Simulation summary

Task: estimate the r2SCAN meta-GGA result for PdPtAuZn (I4/mmm).
Answer: average volume per atom 15.2 Å^3/atom

Task: estimate the PET-MAD-S 1.6 (machine-learned potential) result for In3GaAl2Sb5P (Cm).
Answer: arithmetic mean of the Voigt and Reuss shear moduli 25.32 GPa, Young's modulus (Voigt–Reuss–Hill average) 64.84 GPa, Poisson's ratio (Hill) 0.280, H$_V$ (empirical estimate) 3.824 GPa, polycrystalline P-wave velocity 4.052 km s⁻¹ and S-wave velocity of the polycrystalline material 2.239 km s⁻¹

Q: What does PBEsol+SOC give for ordered Ga$_{0.5}$Al$_{0.5}$Ni (Fm$\bar{3}$m)?
A: The N(E) within ~0.2 eV of E$_F$ is 0.426 states/eV per atom.

Task: estimate the MACE-MPA-0 (machine-learned potential) result for Ni4FeAl5 (P4/mmm).
Answer: lowest zone-center optical phonon frequency (negative if imaginary) 94.64 cm⁻¹